DFT results

- SrCuAs (space group P63/mmc): HSE computed least direct gap 0.89 eV
- NaICl4 (space group No. 140): HSE computed least direct gap 3.21 eV
- Cu2ZnSiO4 (space group No. 21): HSE computed least direct gap 2.73 eV, density 4.50 g/cm³, energy above competing phases 62 meV/atom
- yttrium copper sulfide YCuS2 (space group No. 19): HSE computed least direct gap 2.10 eV
- (HF)(NF3) (space group P21): HSE computed least direct gap 9.04 eV
- barium tantalum nitride Ba2TaN3 (space group No. 15): HSE computed least direct gap 2.99 eV
- CaBiSbO6 (space group No. 149): HSE computed least direct gap 3.52 eV
- Zr2N2IBr (space group No. 40): r²SCAN+rVV10 computed least direct gap 2.07 eV
- lead tin fluoride Pb2SnF6 (space group No. 11): HSE computed least direct gap 4.82 eV, computed band gap with spin-orbit coupling 4.15 eV
- lithium vanadium rhenium oxide LiV2ReO9 (space group No. 3): r²SCAN computed least direct gap 2.38 eV
- lutetium indium sulfide LuInS2 (space group No. 166): HSE computed least direct gap 2.60 eV
- sodium silver oxide NaAgO2 (space group No. 63): HSE computed least direct gap 2.57 eV